Computed values

With r²SCAN, we obtain for UCr5P3 in P21/m an E_f of -0.57 eV per atom.

Calculations on Y2Bi in I4/mmm with r2SCAN+rVV10 yield an E_f of -0.76 eV per atom.

With r²SCAN, we obtain for Fe3Ni3Pd2 in Pmmm an E_f of -0.09 eV per atom.

With r2SCAN+rVV10, we obtain for Ba2HfS4 in Pnma an E_f of -2.16 eV per atom.